Calculated properties

formula; symmetry; system; experiment; theory; remark; result
CrSi; P213; (001) surface, 11.4 Å film; CrSi (P213): work function = 3.47 eV (298 K); DFT-PBEsol; doubtful; E_vac − EF 4.45 eV
TiBiSc₂O₆; No. 146; -; -; hybrid DFT (HSE06); -; magnetic moment per atom 0.10 Bohr magnetons per atom
CoFe; -; (110) film, about 8 Å thick; -; DFT-PBE; -; "lattice parameter a 2.845 Å; b 4.024 Å; average nearest-neighbour interatomic distance 2.417 Å; thickness excluding van der Waals radii 6.080 Å"
TiAl₃O₆; No. 146; -; -; WC; -; calculated VBM–CBM gap 0.00 eV
MnHfO3; R3c; -; -; DFT-PBE; -; largest local magnetic moment (spin contribution) 4.636 μ_B
Cu₂CdSn; No. 187; -; -; MACE-MPA-0 (machine-learned potential); -; bulk modulus 67 GPa
NaNO₂; No. 44; substitutional fluorine impurity at the oxygen site, 1-in-16 replacement; -; DFT (r2SCAN); -; substitutional energy -0.49 eV
MoWO6; P4mm; -; -; DFT-PBEsol; -; V/N 14.0 Å³ per atom
(100)-oriented Li₂BaGa₂ surface; No. 139; 4.9 Å thick film; -; PET-OMat-S (machine-learned potential); -; surface energy per unit area 0.38 J m⁻²
VWSi4; C2/m; -; -; SevenNet-l3i5 (machine-learned potential); -; "GH 90.59 GPa; Hill Young's modulus EH 237.1 GPa"
cubic diamond (C); -; (111) facet, hydrogen-terminated film, 6.2 Å thick; -; DFT (r2SCAN); doubtful: it includes the strain energy of another functional's geometry; γ (relative to bulk and molecular H₂) -0.943 J m⁻²
Zn5SeTe4; R3m; Ag substituting for Zn (site 1 of 5), 1 in 20; -; DFT-PBEsol; doubtful: the moment doesn't fit the electron count, so bands are partly filled on this k-mesh; "net spin magnetization integrated over the cell 0.553 μ_B; largest local magnetic moment (spin contribution) 0.051 μ_B"
HfZr₂TiO₈; No. 82; neutral vacancy on the zirconium sublattice (4-fold site), vs. pure elements, 24 atoms/cell; -; MACE-MPA-0 (machine-learned potential); -; formation enthalpy 15.24 eV
MoSeTe; No. 160; 2D slab, N = 3 layers; -; HSE06@PBE; doubtful: the step to a band edge, which was taken from another method's bands, may not hold here; calculated VBM–CBM gap 0.78 eV
Ta₃Nb₂CrN₆; No. 143; -; -; DFT (r2SCAN); doubtful: it includes the strain energy of another functional's geometry; enthalpy of mixing ΔH_mix from the P6̄ end members TaNbN₂ and TaCrN₂ 47.21 meV per atom
Sb₂SeTe₂; -; 2D slab; -; HSEsol; -; ionization potential 5.27 eV
CuAgZn₄In₂Se₈; No. 38; -; -; PBE+D3; -; "hole effective mass (harmonic mean over directions) 0.131 m_0; enthalpy of mixing ΔH_mix from the I4̄2m end members CuZn₂InSe₄ and AgZn₂InSe₄ 2.414 meV per atom"
Al3InPAs3; Amm2; -; -; DFT-PBEsol; -; bulk modulus 71 GPa
Ga₅Al₃Se₈; No. 156; substitutional silicon impurity at the aluminum site (site 2 of 3), 1-in-12 replacement; -; r2SCAN+D3(BJ); -; "lattice parameter a 3.752 Å; length of lattice vector c 32.27 Å; mean distance between the dopant and its 4 nearest neighbours 2.416 Å; volumetric strain based on volume per atom -0.267 %"
HfZrSe₄; No. 12; 2D slab, N = 2 layers; -; r2SCAN+rVV10; -; calculated minimum direct band gap 0.790 eV
(110)-oriented Ti₂CoAl₃ surface; No. 99; 4.1 Å thick film; -; DFT (r2SCAN); -; DOS near EF (about ±0.2 eV) 1.042 states/eV per atom
(111)-oriented vacancy-ordered double perovskite Cs₂SnBr₆ surface; No. 225; 12.5 Å thick film; -; DFT (r2SCAN); -; electron affinity (EA) 4.52 eV
(110)-oriented vacancy-ordered double perovskite Cs₂SnCl₆ surface; -; 11.0 Å thick film; -; HSE06@PBE; -; ionization potential 8.12 eV
rock-salt HgTe; -; -; -; DFT-PBEsol; -; DOS near EF (about ±0.4 eV) 0.502 states/eV per atom
Mg3O2Se; P-3m1; (11-20) surface, 6.6 Å film; -; DFT-PBE; -; electron affinity (EA) 3.72 eV
(110)-oriented Heusler TiRu₂Al surface; -; 12.8 Å thick film; -; DFT-PBEsol; -; surface energy per unit area 2.55 J m⁻²
CuAu-I GaAlAs₂; -; neutral interstitial arsenic, cell size N_atoms = 32; -; DFT-PBE; -; maximum displacement of a host atom from its unrelaxed position 0.819 Å
Ga₂AlPAs₂; No. 44; -; -; PBEsol+D3; doubtful; electron band mass 0.34 m_0
CsKPbO₃; No. 11; -; -; DFT-PBEsol; doubtful: the cell and its end members may not have kept one structure; enthalpy of mixing ΔH_mix from the Cmcm end members Cs₂PbO₃ and K₂PbO₃ -19.75 meV per atom
Ti; Fm-3m; (001) surface, 8.1 Å film; Ti (phase not stated): mean surface energy = 1.7 J/m² (high temperature, printed temperature unit doubtful); DFT (r2SCAN); doubtful: it includes the strain energy of another functional's geometry; surface energy per unit area 1.71 J m⁻²
(112̄0)-oriented Ti₂AlC MAX phase surface; No. 194; 6.1 Å thick film; -; optB88-vdW; -; E_vac − EF 3.11 eV
Fe₂As; No. 129; substitutional nickel impurity at the iron site (12-fold site), 1-in-16 replacement; -; DFT (r2SCAN); -; "lattice parameter a 3.784 Å; length of lattice vector c 5.809 Å; mean distance between the dopant and its 12 nearest neighbours 2.572 Å; volumetric strain based on volume per atom -0.920 %"